First-principles data

Task: estimate the vdW-DF-C09 result for cubic AgPb intermetallic (Pm-3m, No. 221).
Answer: K_0 70 GPa

Q: What does MACE-MPA-0 (machine-learned potential) give for NaHgP (P4/nmm)?
A: The K_0 is 40 GPa.

Task: estimate the SevenNet-0 (machine-learned potential) result for cubic indium gallium phosphide (In3GaP4) (P-43m, No. 215).
Answer: K_0 59 GPa

Task: estimate the PET-OMat-S (machine-learned potential) result for orthorhombic nickel cobalt boride (NiCoB2) (Pmn21, No. 31).
Answer: K_0 276 GPa

Q: What does optB88-vdW give for AgZn (Pm-3m) (on the lattice of HfZn)?
A: The K_0 is 48 GPa.

Q: What does rev-vdW-DF2 give for cubic PtCu3 intermetallic (Pm-3m, No. 221)?
A: The K_0 is 172 GPa.

Q: What does PET-OMat-S (machine-learned potential) give for hexagonal Sc6BSnSi (P-6, No. 174)?
A: The K_0 is 78 GPa.

Task: estimate the PBE result for hexagonal NaLiHg intermetallic (P-6m2, No. 187) (on the lattice of NaAuHg).
Answer: K_0 21 GPa

Q: What does PET-OMat-S (machine-learned potential) give for trigonal Ge7C (P3m1, No. 156)?
A: The K_0 is 66 GPa.

Task: estimate the SevenNet-l3i5 (machine-learned potential) result for PbCaFe2O6 (P4/mmm).
Answer: K_0 115 GPa

Q: What does PBE give for orthorhombic ZrHf2Nb intermetallic (Pmm2, No. 25)?
A: The K_0 is 113 GPa.

Q: What does PET-MAD-S 1.6 (machine-learned potential) give for W4MoN5 (Cm)?
A: The K_0 is 333 GPa.